Calculations on CdZnRbBO₃Cl₂ (R3) with vdW-DF3-opt1 yield an E_mix (ref. RbZn₂BO₃Cl₂ and RbCd₂BO₃Cl₂, both R32) of -1.200 meV per atom.